TaSi2 (10-10) [P6422] grown on Sn (100) [I41/amd], lattice match 2 by r2SCAN+rVV10 → work of separation 2.06 J m-2, shortest nearest-neighbour distance across the interface 2.78 angstrom, ΔΦ (TaSi2 relative to Sn) -0.103 eV
Fm-3m CaS(100) on P-4m2 Si3Ge(110) [diamond structure (100)] by r2SCAN+rVV10 → work of separation 0.761 J m-2, shortest nearest-neighbour distance across the interface 2.33 angstrom, interface dipole barrier -2.21 eV
P63/mmc Tl(10-10) on P-6m2 WC(11-20), fit 3 by r2SCAN+rVV10 → work of separation 1.95 J m-2, shortest nearest-neighbour distance across the interface 2.53 angstrom, ΔΦ (Tl relative to WC) -1.12 eV
CaO (100) [Fm-3m] grown on RbLuO2 (0001) [R-3m] by r2SCAN+rVV10 → work of separation 0.174 J m-2, shortest nearest-neighbour distance across the interface 3.51 angstrom, interface dipole barrier 0.123 eV
Cu (111) [Fm-3m] grown on YBO3 (100) [Cmcm] by r2SCAN+rVV10 (remark: this method failed a lab check: work of separation) → work of separation 1.18 J m-2
InGaAs2 (112) [P-4m2] [zincblende (110)] grown on MoSe2 (0001) [P63/mmc] by r2SCAN+rVV10 → work of separation 0.266 J m-2, shortest nearest-neighbour distance across the interface 3.43 angstrom, interface dipole barrier -0.0311 eV
Pnma MoO3(100) on Pnma Cs2S(100) by r2SCAN+rVV10 → work of separation 0.940 J m-2, shortest nearest-neighbour distance across the interface 2.97 angstrom, interface dipole barrier 4.93 eV
P6/mmm CoSn(10-10) on R-3m Ba3V2O8(0001), fit 2 by r2SCAN+rVV10 (remark: this method failed a lab check: work of separation) → work of separation 0.644 J m-2
Ba2Bi2O5 (100) [P21/c] grown on BiCuS2 (001) [Pnma] by r2SCAN+rVV10 → work of separation 0.588 J m-2, shortest nearest-neighbour distance across the interface 1.93 angstrom, interface dipole barrier -1.08 eV
I41/amd Sn(100) on Cmcm ZrGe2(001) by r2SCAN+rVV10 → work of separation 1.19 J m-2, shortest nearest-neighbour distance across the interface 2.71 angstrom, ΔΦ (Sn relative to ZrGe2) -0.174 eV
Sr2PdO3 (001) [Immm] grown on TiO2 (110) [P42/mnm] by r2SCAN+rVV10 → work of separation 0.621 J m-2, shortest nearest-neighbour distance across the interface 2.65 angstrom, interface dipole barrier -2.09 eV
FeSi (110) [P213] grown on HfS3 (001) [P21/m] by r2SCAN+rVV10 → work of separation 0.996 J m-2, shortest nearest-neighbour distance across the interface 2.24 angstrom, interface dipole barrier 0.402 eV
SrO2 (001) [I4/mmm] grown on Ge (100) [Fd-3m] by r2SCAN+rVV10 → work of separation 0.894 J m-2, shortest nearest-neighbour distance across the interface 1.71 angstrom, interface dipole barrier 0.319 eV
Nb (110) [Im-3m] grown on LaScO3 (100) [Pnma] by r2SCAN+rVV10 (remark: this method failed a lab check: work of separation) → work of separation 2.03 J m-2
P-3m1 Co2AlSi2(0001) on Cmcm Ta3N5(001) by r2SCAN+rVV10 (remark: this method failed a lab check: work of separation) → work of separation 1.92 J m-2
Ru7B3 (0001) [P63mc] grown on Si3N4 (0001) [P63/m] by r2SCAN+rVV10 (remark: this method failed a lab check: work of separation) → work of separation 3.99 J m-2
Fm-3m SrF2(111) on R-3m RbDyS2(0001) by r2SCAN+rVV10 → work of separation 0.203 J m-2, shortest nearest-neighbour distance across the interface 3.00 angstrom, interface dipole barrier 0.529 eV
In (101) [I4/mmm] grown on NbB2 (10-11) [P6/mmm], lattice match 2 by r2SCAN+rVV10 → work of separation 1.66 J m-2, shortest nearest-neighbour distance across the interface 2.43 angstrom, ΔΦ (In relative to NbB2) -0.421 eV
WSe2 (0001) [P63/mmc] grown on MoS2 (0001) [R3m] by r2SCAN+rVV10 → work of separation 0.363 J m-2, shortest nearest-neighbour distance across the interface 3.65 angstrom, interface dipole barrier -0.125 eV
Sc3InN (100) [Pm-3m] grown on TaN (100) [Fm-3m] by r2SCAN+rVV10 → work of separation 4.06 J m-2, shortest nearest-neighbour distance across the interface 2.13 angstrom, ΔΦ (Sc3InN relative to TaN) 0.263 eV
Pd3Sn (111) [Pm-3m] grown on Ru (0001) [P63/mmc], lattice match 2 by r2SCAN+rVV10 → work of separation 3.58 J m-2, shortest nearest-neighbour distance across the interface 2.56 angstrom, ΔΦ (Pd3Sn relative to Ru) -0.390 eV
Na2S (110) [Fm-3m] grown on BaS (100) [Fm-3m] by r2SCAN+rVV10 → work of separation 0.685 J m-2, shortest nearest-neighbour distance across the interface 2.83 angstrom, interface dipole barrier 0.487 eV
PbSe (100) [Fm-3m] grown on CuCrO2 (1-102) [R-3m] by r2SCAN+rVV10 → work of separation 0.795 J m-2, shortest nearest-neighbour distance across the interface 2.75 angstrom, interface dipole barrier -0.363 eV
CsPbBr3 (010) [Pnma] grown on BaSnO3 (100) [Pm-3m] by r2SCAN+rVV10 → work of separation 1.24 J m-2, shortest nearest-neighbour distance across the interface 2.65 angstrom, interface dipole barrier 1.62 eV